Computed values

crystal & symmetry & system & theory & result & measured \\
\hline
Sr2HfPbO6 & I4/m & with the lattice vectors of Sr2HfSnO6 & DFT-r2SCAN & average electron effective mass 0.41 m₀ & - \\
InBN2 & P3m1 & - & SCAN & calculated lowest direct bandgap 1.162 eV & - \\
Si5C4Ge & R3m & - & rev-vdW-DF2 & average volume per atom 13 Å3/atom & - \\
SiO2 & Fd-3m & uniaxial [001] strain of -1.2% & B3LYP & calculated energy gap 7.3 eV & unstrained SiO2 (amorphous, fused silica): band gap 9.0 eV (298 K) \\
HfTi3O8 & Cmmm & uniaxial [010] strain of +1.5% & GW (G₀W₀@PBE) & calculated energy gap 3.4 eV & - \\
Pb2RuNbO6 & P4/mcc & - & DFT-PBE & highest spin magnetic moment among all atomic sites 0.608 Bohr magnetons; total energy with respect to the I4/m-ordered phase 13.83 meV per atom & - \\
TaAl3 & P4/mmm & - & DFT-PBEsol & average DOS within approximately ±0.2 eV of the Fermi level 0.413 states/eV per atom; ⟨vF⟩ 5.904 10⁵ m/s; ħω_p (directional average) 5.725 eV; unscreened plasma energy in the basal plane 6.149 eV; unscreened plasma frequency along c 4.768 eV; direction-averaged ρλ 11.27 10⁻¹⁶ Ω m² & - \\
ScCu2GaO4 & P-3m1 & +1.5% biaxial strain parallel to (0001) & DFT-PBEsol & E(ε) − E(0) 3.562 meV per atom; direction-averaged in-plane stress σip (positive for tension) 3.447 GPa & - \\